Li8CeO6 (R-3) by HSE06 => calculated lowest direct band-gap energy E_dir 4.671 eV
ScCu3In2O6 (C2/m), biaxial ε_∥ = +1.6%, (001) plane by WC => calculated lowest direct band-gap energy E_dir 1.113 eV